Simulation summary

formula; space group; functional; E above hull [meV/atom]; E_coh [eV atom⁻¹]; density [g/cm3]
Y2Sc4C3S3; C2/c; r²SCAN; 47; 6.17; 4.07